DFT results

formula & system & functional & remark & classical capture barrier from the configuration-coordinate curves (electron capture at charge +1) [eV] \\
\hline
m-HfO2 & Au interstitial, total spin moment of 0 μB in the +1 charge state and 1 μB in the 0 charge state & HISS & one charge is never the lowest (negative U); from an extrapolated curve; such barriers missed their lab check, and real ones can be far lower & 0.04 \\